Calculated properties

W (110), bare, reaction [C5H14NSi]* + Y(MeCp)3 → MeCp* + [C5H14NSi]Y(MeCp)2* (Y(MeCp)3 = tris(methylcyclopentadienyl)yttrium) at a full inhibitor layer of (dimethylamino)trimethylsilane (bound by SiMe3(NMe2) → SiC5H14N* + ½ H2; 2.0 per nm²), 1.48 nm² supercell by rev-vdW-DF2//r2SCAN+rVV10 (remark: not checked against measurements) → reaction energy to the adsorbed products, relative to the separated reactants 0.63 eV
TiN(111) with 1 ML of O in the next N positions and H on 1/3 of the O, holding the O-MoO2Br* left by O-H* + MoO2Br2 → O-MoO2Br* + HBr, reaction MoO2Br* + H2 → MoHOBr(OH)*, 0.93 nm² supercell by RPBE//r2SCAN+rVV10 (remark: not checked against measurements; other bonds change too; the reference surface relaxed to a lower form) → reaction energy to the adsorbed products, relative to the separated reactants 0.28 eV
Rh (111), bare, reaction Hf(NMe2)4 → C8H23HfN4* + H* (by C-H scission; Hf(NMe2)4 = tetrakis(dimethylamido)hafnium) at a full inhibitor layer of aniline (bound by aniline → C6H6N* + ½ H2; 3.0 per nm²), at a gas pressure of 10 Pa, in a 0.99 nm² simulation cell by transition-state theory on rev-vdW-DF2//r2SCAN+rVV10 (remark: not checked against measurements; a product has no bond to the surface, and might desorb; assumes that the H is carried off; its electronic state is in doubt; r2SCAN+rVV10's magnetism here may be an artefact; with estimated vibrations) → log10(r_net / s⁻¹) per site at 150 °C, competing reactions neglected -7.9, log10(r_net / s⁻¹) per site at 250 °C, competing reactions neglected -7.7, log10(r_net / s⁻¹) per site at 350 °C, competing reactions neglected -7.5
amorphous SiO2 with 4.1 OH per nm², TiBr4 adsorbed on a full inhibitor layer of (dimethylamino)trimethylsilane (bound by SiMe3(NMe2) + H* → SiC3H9* + C2H7N; 2.8 per nm²), 1.45 nm² cell, gas at 10 Pa by transition-state theory on rev-vdW-DF2//r2SCAN+rVV10 (remark: not checked against measurements; one patch of a glass that a learned potential made; the slab has a lower form; with estimated vibrations) → log10(equilibrium coverage) of the molecularly adsorbed species at 400 °C, as a fraction of sites and with reactions neglected -10.8
hydroxylated hexagonal La2O3(0001) slab with a surface OH concentration of 10.0 nm⁻², reaction MoCl5 → MoCl4* + Cl*, at a gas pressure of 10 Pa, in a 1.20 nm² simulation cell by transition-state theory on HSE06-D3(BJ)//r2SCAN+rVV10 (remark: r2SCAN+rVV10 missed its lab check on sticking probabilities; a higher saddle may lie on the way; a lower path may exist; includes a rearrangement of the surface; other bonds change too; the slab has a lower form; the surface has many forms, and lower ones may exist) → Arrhenius activation energy Ea with the adsorbed state as initial state, T = 250 °C 0.24 eV, common logarithm of the forward reaction rate coefficient (per second, from the adsorbed state) at 250 °C 11.0, lg(rf / s⁻¹) per site, reverse reaction excluded, T = 250 °C 4.1
amorphous HfO2 surface bearing 6.7 OH groups per nm², reaction O-H* + LaCp3 → O-La(C5H5)2* + CpH (LaCp3 = tris(cyclopentadienyl)lanthanum) at a full inhibitor layer of butanethiol (bound by BuSH + OH* → C4H9S* + H2O; 3.3 per nm²), 1.19 nm² supercell by ωB97M-V//r2SCAN+rVV10 (remark: not checked against measurements; one patch of a glass that a learned potential made; the inhibitors move aside, over an unknown barrier) → ETS relative to the separated reactants 0.70 eV, barrier height measured from the adsorbed state 2.18 eV, TS energy on the inhibited surface relative to that on the uninhibited surface, each at its best site 1.83 eV, reaction energy to the adsorbed products, relative to the separated reactants 0.14 eV, E(separated products) − E(separated reactants) 0.47 eV
bare Ru(0001), reaction RuO4 → RuO3* + O* at a full inhibitor layer of (dimethylamino)dimethyl(octyl)silane (bound by SiMe2(nOct)(NMe2) → SiC12H28N* + ½ H2; 1.9 per nm²), less one molecule per cell,, 1.57 nm² cell by r2SCAN+rVV10 (remark: the reference layer relaxed to a lower form) → d_short(Ru-O) of the reacting pairs at the TS 2.32 angstrom, reacting Ru-O distance at the transition state (longer of two) 3.02 angstrom
Cu (111), bare, reaction Ru(C6H6)(chd) → Ru(chd)* + C6H6* (Ru(C6H6)(chd) = (benzene)(1,3-cyclohexadiene)ruthenium), 0.88 nm² supercell by rev-vdW-DF2//r2SCAN+rVV10 (remark: r2SCAN+rVV10 missed its lab check on barriers; from a constrained structure, not a true saddle) → barrier height measured from the adsorbed state 1.81 eV, ETS relative to the separated reactants 1.14 eV
amorphous MoO3 with 4.1 OH per nm² (a model of molybdenum's native oxide), carrying the product of Mo(MeCp)(CO)2(NO) → Mo(MeCp)(CO)(NO)* + CO, reaction Mo(MeCp)(CO)(NO)* + H2 → MoH(MeCp)(CO)(NO)* + H* (with that H on an atom that held the fragment, with further changes of bonds), 1.46 nm² cell by rev-vdW-DF2//r2SCAN+rVV10 (remark: not checked against measurements; one patch of a glass that a learned potential made; other bonds change too; the precursor's own reaction is doubtful) → reaction energy to the adsorbed products, relative to the separated reactants -0.20 eV
amorphous Al2O3 with 7.2 OH per nm², carrying the product of O-H* + RuCp2 → O-Ru(C5H5)* + CpH, reaction Ru(C5H5)* + H2 → RuH* + CpH, 1.11 nm² cell by ωB97M-V//r2SCAN+rVV10 (remark: not checked against measurements; one patch of a glass that a learned potential made; the slab has a lower form) → reaction energy to the adsorbed products, relative to the separated reactants 0.48 eV, E(separated products) − E(separated reactants) 3.70 eV, reaction energy between isolated reactants and isolated products, surface annealed 3.06 eV, product desorption energy 3.22 eV
Mo(110) surface covered by half a monolayer of oxygen on triply coordinated sites in a (2×1) pattern, reaction HfCl4 → HfCl3* + Cl* at a full inhibitor layer of butanethiol (bound by BuSH → C4H9S* + ½ H2; 5.0 per nm²), less one molecule per cell,, 1.82 nm² supercell by r2SCAN+rVV10 (remark: not checked against measurements; the inhibitors move aside, over an unknown barrier; the reference layer relaxed to a lower form) → reaction energy to the adsorbed products, relative to the separated reactants -1.01 eV
NH2/NH-terminated amorphous Si3N4 (4.3 NH2/nm², 4.3 NH/nm²), reaction [C5H7O2]* + Ru(cymene)(chd) → [C5H7O2]Ru(cymene)* + chd (Ru(cymene)(chd) = (1,3-cyclohexadiene)(p-cymene)ruthenium) at a full inhibitor layer of acetylacetone (enol) (bound by Hacac + NH2* → C5H7O2* + NH3; 3.4 per nm²), at a gas pressure of 10 Pa, in a 1.16 nm² simulation cell by transition-state theory on HSE06-D3(BJ)//r2SCAN+rVV10 (remark: not checked against measurements; its edge-sharing tetrahedra may be unusually reactive; no saddle was found; one patch of a glass that a learned potential made; the products lie above the transition state; the slab has a lower form; with estimated vibrations) → log10(r_net / s⁻¹) per site at 150 °C, competing reactions neglected -26.0, log10(r_net / s⁻¹) per site at 250 °C, competing reactions neglected -20.7, log10(r_net / s⁻¹) per site at 350 °C, competing reactions neglected -17.1
Si(100)-2×1 fully covered by H–Si–Si–NH2 dimers with the same orientation along the row, reaction Si-H* + MoO2Cl2 → Si-(MoO2Cl2·H)*, 1.18 nm² supercell by rev-vdW-DF2//r2SCAN+rVV10 (remark: r2SCAN+rVV10 missed its lab check on barriers; an approximate top, which may be no true saddle) → barrier height measured from the adsorbed state 0.91 eV, ETS relative to the separated reactants -0.17 eV
GaN(0001) with 3/4 ML OH and 1/4 ML H2O on the top-layer Ga atoms, reaction Mo(CO)6 → Mo(CO)5* + CO, at a gas pressure of 10 Pa, in a 1.05 nm² simulation cell by transition-state theory on ωB97M-V//r2SCAN+rVV10 (remark: r2SCAN+rVV10 missed its lab check on sticking probabilities; the polar slab has an unscreened field; the slab has a lower form) → Arrhenius activation energy Ea with the adsorbed state as initial state, T = 250 °C 1.31 eV, common logarithm of the forward reaction rate coefficient (per second, from the adsorbed state) at 250 °C 0.1, base-10 logarithm of the reverse rate coefficient in s⁻¹ at 250 °C 5.0, log10 of the reaction probability at 250 °C -13.5
Cu2O(100) with 5.6 bridging OH per nm² (a model of copper's native oxide), carrying the product of CoCp(CO)2 → C7H4CoO2* + H* (by C-H scission), reaction Co(CO)2(C5H4)* + H2 → Co(CO)(C5H4)(H2)* + CO (with the co-reactant's H-H bond parted), 1.43 nm² cell by optB88-vdW//r2SCAN+rVV10 (remark: not checked against measurements; a higher saddle may lie on the way; a spin crossing wasn't calculated; an approximate top, which may be no true saddle; its electronic state is in doubt; the precursor's own reaction is doubtful) → barrier height measured from the adsorbed state 2.16 eV, ETS relative to the separated reactants 2.04 eV
amorphous WO3 with 4.1 OH per nm² (a model of tungsten's native oxide), carrying the product of O-H* + MoO2Br2 → O-MoO2Br* + HBr, reaction MoO2Br* + H2 → (MoO2Br·H2)* (with its H-H bond parted), 1.46 nm² cell, gas at 10 Pa by transition-state theory on rev-vdW-DF2//r2SCAN+rVV10 (remark: not checked against measurements; a spin crossing wasn't calculated; one patch of a glass that a learned potential made; the path was followed in a higher electronic state; the product can fall back, so it assumes a further step that takes 1 s; with estimated vibrations) → log10(r_net / s⁻¹) per site at 150 °C, competing reactions neglected -17.1, log10(r_net / s⁻¹) per site at 250 °C, competing reactions neglected -13.4, log10(r_net / s⁻¹) per site at 350 °C, competing reactions neglected -12.2, log10(r_net / s⁻¹) per site at 450 °C, competing reactions neglected -12.1
wz-CoO(0001) with 5.7 bridging OH nm⁻², as a model of the native oxide on cobalt, reaction O-H* + Hf(NMe2)4 → O-Hf(NMe2)3* + HNMe2 (Hf(NMe2)4 = tetrakis(dimethylamido)hafnium) at a full inhibitor layer of 3-hexyne (bound by hexyne + H* → C6H11*; 2.8 per nm²), less one molecule per cell,, 1.40 nm² supercell by r2SCAN+rVV10 (remark: not checked against measurements) → reaction energy to the adsorbed products, relative to the separated reactants -2.02 eV
monoclinic ZrO2(-111), hydroxylated (4.5 bridging OH per nm²), reaction O-H* + MoO2Cl2 → O-MoO2Cl* + HCl at a full inhibitor layer of butanethiol (bound by BuSH + OH* → C4H9S* + H2O; 3.0 per nm²), at a gas pressure of 10 Pa, in a 1.33 nm² simulation cell by transition-state theory on ωB97M-V//r2SCAN+rVV10 (remark: not checked against measurements; from a constrained structure, not a true saddle; the products lie above the transition state; with estimated vibrations) → Arrhenius activation energy Ea with the adsorbed state as initial state, T = 400 °C 1.37 eV, common logarithm of the forward reaction rate coefficient (per second, from the adsorbed state) at 400 °C 2.9, log10 of the reaction probability at 400 °C -0.3
O-Ru(EtCp)*-modified a-Ta2O5 (4.7 OH per square nanometre), the chemisorbed product of O-H* + Ru(EtCp)(dmpd) → O-Ru(EtCp)* + Hdmpd, reaction Ru(EtCp)* + H2 → RuH(EtCp)* + H* (with that H on an atom that held the fragment), at a gas pressure of 10 Pa, in a 1.27 nm² simulation cell by transition-state theory on HSE06-D3(BJ)//r2SCAN+rVV10 (remark: not checked against measurements; a bond of the adsorbed molecule is much longer than in the gas; one patch of a glass that a learned potential made; the precursor's own reaction is doubtful; the slab has a lower form) → Arrhenius activation energy Ea with the adsorbed state as initial state, T = 250 °C 1.17 eV, common logarithm of the forward reaction rate coefficient (per second, from the adsorbed state) at 250 °C 1.7, lg(rf / s⁻¹) per site, reverse reaction excluded, T = 250 °C -4.4